Simulation summary

We ran HSE06@PBE on a 2D form of GaS (uniaxial ΔL/L_0 = +0.5% along the in-plane direction orthogonal to a shortest lattice vector) and found that its ionization potential (IP) is 6.79 eV.
When a 2D form of BiSb3Te6 (under an in-plane biaxial strain of +1.5%) is calculated with PBE+D3(BJ), the ionization potential (IP) is 5.19 eV.
When a 2D form of MoSSe is calculated with PBE0@PBE, the ionization potential (IP) is 6.13 eV.
When a sheet of InGaSSe (-0.5% biaxial strain in its plane) is calculated with HSE06@PBE, the ionization potential (IP) is 6.33 eV.
We ran HSE06@PBE on a 2D form of BiSbSe3 and found that its ionization potential (IP) is 5.90 eV.
We ran HSE06@PBE on a sheet of As2S3 (-2% uniaxial strain in its plane, at right angles to a shortest lattice vector) and found that its ionization potential (IP) is 6.23 eV.
When a 2D form of HgGeCl6 is calculated with GGA-PBEsol, the ionization potential (IP) is 7.44 eV.
When a sheet of GeSb2Te4 (+3% biaxial strain in its plane) is calculated with GGA-PBE (remark: doubtful), the ionization potential (IP) is 4.75 eV.
We ran PBEsol+D3 on a 2D form of AgBP2S6 (under an in-plane biaxial strain of +1.5%) (remark: doubtful: it relaxed to a cell whose proportions differ from the given one's by over 8%) and found that its ionization potential (IP) is 5.50 eV.
When a 2D form of MgAl2Se4 is calculated with GGA-PBE, the ionization potential (IP) is 4.68 eV.
When a 2D form of Bi3SbSe6 is calculated with PBE0@PBE, the ionization potential (IP) is 6.37 eV.
We ran r²SCAN on a 2D form of GaTeCl and found that its ionization potential (IP) is 6.88 eV.